Calculated properties

2H-aluminum nitride, Na_Al, charge +1, spin 3/2, about C3v symmetry, nucleus: N with 3 Al at 1.86 Å and 1 Na at 2.22 Å, 3.49 Å from the atom with the most spin by HSE06 -> isotropic hyperfine parameter A_iso of ¹⁴N 4.39 MHz, nitrogen-14 anisotropic hyperfine parameter (A∥ − a)/2 4.71 MHz, e²Qq/h (¹⁴N) 1.73 MHz, EFG asymmetry parameter η 0.00, integrated spin magnetization in the atom's Voronoi volume 0.296 electrons, l = 0 projected spin population in the atom's PAW sphere 0.009 electrons